DFT results

Crystal; Case; Theory; Remark; Result
aqueous cleavage of the Ge-O bond of Ge(OH)2F-OSiH3 (a cluster model of SiGe's oxide) by H2O2 (keeping its O-O bond); associative pathway, 3 additional explicit waters, etchant concentration 1 mol/L; r2SCAN-D4/SMD//B3LYP-D4; this method missed its lab check; "free energy of the pre-reaction complex with respect to the isolated reactants at 25 °C 13.7 kJ mol⁻¹; activation free energy ΔG‡ from the isolated reactants to TS1 at 25 °C (H transfer with formation of the Ge-O bond) 14.8 kJ mol⁻¹; free energy of intermediate 1 (adduct) at 25 °C with respect to the separated reactants 7.4 kJ mol⁻¹; ΔG‡(TS2, H transfer) measured from the separated reactants at 25 °C 22.0 kJ mol⁻¹; Gibbs free energy change from the separated reactants to the second intermediate, an adduct, at 25 °C 26.1 kJ mol⁻¹; ΔG(separated reactants → Ge-O cleavage TS3) at 25 °C 41.2 kJ mol⁻¹"
aqueous cleavage of the Si-O bond of Si(OSi(OH)3)2F-OSi(OH)3 (a cluster model of SiO2) by HF; associative pathway, 3 additional explicit waters, etchant concentration 1 mol/L; PBE0-D3(BJ)/SMD//B3LYP-D4; this method missed its lab check; "free energy of the pre-reaction complex with respect to the isolated reactants at 25 °C 2.5 kJ mol⁻¹; activation free energy ΔG‡ from the isolated reactants to TS1 at 25 °C (H transfer with formation of the Si-F bond) 53.5 kJ mol⁻¹; free energy of intermediate 1 (adduct) at 25 °C with respect to the separated reactants 37.4 kJ mol⁻¹; ΔG‡(TS2, H transfer) measured from the separated reactants at 25 °C 47.1 kJ mol⁻¹; Gibbs free energy change from the separated reactants to the second intermediate, an adduct, at 25 °C 44.2 kJ mol⁻¹; ΔG(separated reactants → Si-O cleavage TS3) at 25 °C 46.2 kJ mol⁻¹"
oxidation of Si(GeH3)2(OH)-H (a cluster analogue of SiGe) at its Si-H bond by ethaneperoxoic acid in aqueous media; 3 extra explicit H2O, [etchant] = 1 M, multistep oxidation pathway; ωB97M-V/C-PCM//B3LYP-D4; this method missed its lab check; "free energy of the pre-reaction complex with respect to the isolated reactants at 25 °C 32.6 kJ mol⁻¹; free energy of activation from the separated reactants to the first transition state at 25 °C (Si–O bond formation with 2 hydrogen transfers) 80.3 kJ mol⁻¹; free energy of intermediate 1 (adduct) at 25 °C with respect to the separated reactants 73.8 kJ mol⁻¹; G_rel of the 2nd TS (2 H transfers, T = 25 °C, zero at isolated reactants) 79.9 kJ mol⁻¹; Gibbs free energy change from the separated reactants to the second intermediate, an adduct, at 25 °C 32.7 kJ mol⁻¹; Gibbs energy of the third transition state relative to the separated reactants (H-O forms, Si-H breaks, O-O breaks and 3 H transfers, 25 °C) 114.5 kJ/mol"
reaction SiH2(OH)-SiH(SiH3)2 + H2O (Si-Si cleavage, aqueous, Si cluster model); direct pathway with no adduct intermediate, in pure water, 3 extra water molecules treated explicitly; ωB97M-V/C-PCM//B3LYP-D4; this method missed its lab check; "free energy of the pre-reaction complex with respect to the isolated reactants at 25 °C 15.7 kJ mol⁻¹; free-energy barrier from the infinitely separated reactants to the first TS at 25 °C (Si–O bond formation, Si–Si bond rupture and H transfer) 91.3 kJ mol⁻¹; G(intermediate) − G(separated reactants) at 25 °C (bond broken, new group on the center) 65.3 kJ mol⁻¹; ΔG‡(TS2, H transfer) measured from the separated reactants at 25 °C 64.5 kJ mol⁻¹; Gibbs energy ΔG of the post-reactive complex relative to the reactants at infinite separation (25 °C) -79.2 kJ mol⁻¹"
the aqueous cleavage of the Si-C bond of SiF3-CH3 (a cluster model of a low-k organosilicate) by F⁻; 2 further explicit waters, etchant at 1 mol/L, associative path; PBE0-D3(BJ)/SMD//B3LYP-D4; this method missed its lab check; "free energy of the pre-reaction complex with respect to the isolated reactants at 25 °C 36.2 kJ mol⁻¹; G(adduct intermediate) − G(separated reactants) at 25 °C -14.4 kJ mol⁻¹; Gibbs energy of the second transition state relative to the separated reactants (Si-O forms, Si-C breaks and H transfer, 25 °C) 111.3 kJ/mol; Gibbs energy ΔG of the post-reactive complex relative to the reactants at infinite separation (25 °C) -109.8 kJ mol⁻¹"
aqueous cleavage of the Si-As bond of SiH2(OH)-AsH2 (a cluster model of arsenic-doped silicon) by F⁻; associative pathway, 3 additional explicit waters, etchant concentration 1 mol/L; ωB97M-V/C-PCM//B3LYP-D4; this method missed its lab check; "free energy of the pre-reaction complex with respect to the isolated reactants at 25 °C 20.1 kJ mol⁻¹; G(TS1) − G(separated reactants) for Si–F formation at 25 °C 36.3 kJ mol⁻¹; free energy of intermediate 1 (adduct) at 25 °C with respect to the separated reactants 11.6 kJ mol⁻¹; Gibbs free energy of TS2 (Si–As bond cleavage) relative to the separated reactants at 25 °C 15.4 kJ mol⁻¹; Gibbs free energy of the second intermediate (bond cleaved, new group on the central atom) relative to the separated reactants at 25 °C 3.5 kJ mol⁻¹; ΔG‡ for H transfer via TS3 measured from the separated reactants at 25 °C 9.4 kJ mol⁻¹"
water attack on the SiN_x model cluster Si(OH)3-NHSiF3 in the aqueous phase with rupture of the Si–N bond; associative reaction in pure water with 3 more waters included explicitly; LC-ωPBE-D3(BJ)/SMD//B3LYP-D4; this method missed its lab check; "free energy of the pre-reaction complex with respect to the isolated reactants at 25 °C 10.2 kJ mol⁻¹; G(adduct intermediate) − G(separated reactants) at 25 °C 80.9 kJ mol⁻¹; G_rel of transition state 2 (H transfer and Si–N bond rupture, 25 °C, zero at the isolated reactants) 85.3 kJ mol⁻¹; Gibbs energy ΔG of the post-reactive complex relative to the reactants at infinite separation (25 °C) -11.7 kJ mol⁻¹"
the aqueous cleavage of the Si-O bond of Si(OH)3-OSi(OH)3 (a cluster model of SiO2) by HF2⁻ with NH4⁺; 3 further explicit waters, etchant at 1 mol/L, its parts already together, associative path; LC-ωPBE-D3(BJ)/SMD//B3LYP-D4; this method missed its lab check; "free energy of the pre-reaction complex with respect to the isolated reactants at 25 °C 0.2 kJ mol⁻¹; G(TS1) − G(separated reactants) for Si–F formation at 25 °C 39.5 kJ mol⁻¹; free energy of intermediate 1 (adduct) at 25 °C with respect to the separated reactants 25.4 kJ mol⁻¹; Gibbs free energy change from the separated reactants to the second intermediate, an adduct, at 25 °C 35.2 kJ mol⁻¹; ΔG(separated reactants → Si-O cleavage TS3) at 25 °C 43.4 kJ mol⁻¹; Gibbs energy ΔG of the post-reactive complex relative to the reactants at infinite separation (25 °C) 10.3 kJ mol⁻¹"
aqueous oxidation of the Si-H bond of Si(NH2)3-H (a cluster model of hydrogen-rich nitride or polysilazane) by peracetic acid; 3 extra explicit H2O, [etchant] = 1 M, multistep oxidation pathway; r2SCAN-D4/SMD//B3LYP-D4; this method missed its lab check; "free energy of the pre-reaction complex with respect to the isolated reactants at 25 °C 6.0 kJ mol⁻¹; G(adduct intermediate) − G(separated reactants) at 25 °C -31.6 kJ mol⁻¹; Gibbs free energy of TS2 (H–O bond formation, Si–H and O–O bond cleavage) relative to the separated reactants at 25 °C -20.6 kJ mol⁻¹; Gibbs energy ΔG of the post-reactive complex relative to the reactants at infinite separation (25 °C) -519.6 kJ mol⁻¹"
reaction Si(SiH3)2(OH)-SiH3 + H2O (Si-Si cleavage, aqueous, Si cluster model); associative reaction in pure water with 4 more waters included explicitly; r2SCAN-D4/SMD//B3LYP-D4; this method missed its lab check; "free energy of the pre-reaction complex with respect to the isolated reactants at 25 °C 12.3 kJ mol⁻¹; free energy of activation from the separated reactants to the first transition state at 25 °C (Si–O bond formation with 2 hydrogen transfers) 78.9 kJ mol⁻¹; free energy of intermediate 1 (adduct) at 25 °C with respect to the separated reactants 78.9 kJ mol⁻¹; Gibbs free energy change from the separated reactants to the second intermediate, an adduct, at 25 °C 90.5 kJ mol⁻¹; Gibbs energy of the third transition state relative to the separated reactants (Si-Si breaks and H transfer, 25 °C) 94.8 kJ/mol; free energy of the third intermediate, with the bond cleaved and a new group attached to the centre, with respect to the isolated reactants at 25 °C 83.2 kJ mol⁻¹"
HCl-induced Ti–N bond rupture in the oxidized titanium nitride surface model Ti(OH)3-NHTi(OH)3 under aqueous conditions; with 3 extra waters treated explicitly, 1 mol L⁻¹ preassembled etchant, metal first coordinates the incoming group; ωB97M-V/SMD//B3LYP-D4; "this method missed its lab check; includes the metal's uptake of water; the metal may hold too few waters; forms with a further bridge, which can be much lower, were left out"; "free energy of the pre-reaction complex with respect to the isolated reactants at 25 °C -44.6 kJ mol⁻¹; ΔG of the intermediate vs. separated reactants (bond intact, new ligand other than H2O on the metal, 25 °C) -45.4 kJ mol⁻¹; Gibbs free energy of TS2 (Ti–N bond cleavage) relative to the separated reactants at 25 °C -28.7 kJ mol⁻¹; Gibbs energy ΔG of the post-reactive complex relative to the reactants at infinite separation (25 °C) -100.4 kJ mol⁻¹"
Si–Si bond cleavage in the silicon cluster model SiH3-SiH3 by H2F3⁻ in aqueous solution; associative pathway, 3 additional explicit waters, etchant concentration 1 mol/L; PBE0-D3(BJ)/SMD//B3LYP-D4; this method missed its lab check; "free energy of the pre-reaction complex with respect to the isolated reactants at 25 °C 28.2 kJ mol⁻¹; free energy of activation from the separated reactants to the first transition state at 25 °C (Si–F bond formation with 2 hydrogen transfers) 77.1 kJ mol⁻¹; G(adduct intermediate) − G(separated reactants) at 25 °C 63.7 kJ mol⁻¹; free energy of the second transition state (Si–Si bond breaking, 2 hydrogen transfers) with respect to the isolated reactants at 25 °C 95.9 kJ mol⁻¹; Gibbs energy ΔG of the post-reactive complex relative to the reactants at infinite separation (25 °C) -43.5 kJ mol⁻¹"
aqueous cleavage of the Si-O bond of SiH2(OH)-OSiH3 (a cluster model of hydrogen silsesquioxane) by water (helped by H3PO4); associative pathway, 3 additional explicit waters, etchant concentration 1 mol/L; LC-ωPBE-D3(BJ)/SMD//B3LYP-D4; this method missed its lab check; "free energy of the pre-reaction complex with respect to the isolated reactants at 25 °C 28.0 kJ mol⁻¹; G(TS1) − G(separated reactants) for Si–O formation at 25 °C 50.2 kJ mol⁻¹; G(adduct intermediate) − G(separated reactants) at 25 °C 51.0 kJ mol⁻¹; Gibbs free energy ΔG at 25 °C of the second transition state, involving cleavage of the Si–O bond and 4 hydrogen transfers, referenced to infinitely separated reactants 69.3 kJ mol⁻¹; Gibbs energy ΔG of the post-reactive complex relative to the reactants at infinite separation (25 °C) 42.5 kJ mol⁻¹"
aqueous cleavage of the Si-O bond of Si(OH)3-OCH3 (a cluster model of deposited SiO2) by HF2⁻; associative pathway, 3 additional explicit waters, etchant concentration 1 mol/L; ωB97M-V/C-PCM//B3LYP-D4; this method missed its lab check; "free energy of the pre-reaction complex with respect to the isolated reactants at 25 °C 5.7 kJ mol⁻¹; activation free energy ΔG‡ from the isolated reactants to TS1 at 25 °C (H transfer with formation of the Si-F bond) 41.8 kJ mol⁻¹; free energy of intermediate 1 (adduct) at 25 °C with respect to the separated reactants 25.4 kJ mol⁻¹; ΔG‡(TS2, H transfer) measured from the separated reactants at 25 °C 57.0 kJ mol⁻¹; Gibbs free energy change from the separated reactants to the second intermediate, an adduct, at 25 °C 22.0 kJ mol⁻¹; ΔG(separated reactants → Si-O cleavage TS3) at 25 °C 23.1 kJ mol⁻¹"
Si-Si bond cleavage by aqueous HF in the SiH2(OH)-Si(GeH3)3 cluster model of SiGe; associative pathway, 3 additional explicit waters, etchant concentration 1 mol/L; ωB97M-V/C-PCM//B3LYP-D4; this method missed its lab check; "free energy of the pre-reaction complex with respect to the isolated reactants at 25 °C 27.9 kJ mol⁻¹; free energy of activation from the separated reactants to the first transition state at 25 °C (Si–F bond formation with 2 hydrogen transfers) 68.9 kJ mol⁻¹; free energy of intermediate 1 (adduct) at 25 °C with respect to the separated reactants 60.4 kJ mol⁻¹; Gibbs free energy of TS2 (Si–Si bond cleavage) relative to the separated reactants at 25 °C 72.8 kJ mol⁻¹; Gibbs free energy of the second intermediate (bond cleaved, new group on the central atom) relative to the separated reactants at 25 °C 65.3 kJ mol⁻¹; TS3 Gibbs energy vs. free reactants (2 H transfers, 25 °C) 67.1 kJ mol⁻¹"
the aqueous cleavage of the Ge-O bond of Ge(OH)3-OGe(OH)3 (a cluster model of GeO2) by HCl; 3 further explicit waters, etchant at 1 mol/L, its parts already together, associative path; ωB97M-V/SMD//B3LYP-D4; this method missed its lab check; "free energy of the pre-reaction complex with respect to the isolated reactants at 25 °C 5.0 kJ mol⁻¹; free energy of intermediate 1 (adduct) at 25 °C with respect to the separated reactants 20.6 kJ mol⁻¹; Gibbs free energy change from the separated reactants to the second intermediate, an adduct, at 25 °C 12.2 kJ mol⁻¹; ΔG(separated reactants → Ge-O cleavage TS3) at 25 °C 20.6 kJ mol⁻¹; Gibbs energy ΔG of the post-reactive complex relative to the reactants at infinite separation (25 °C) 8.0 kJ mol⁻¹"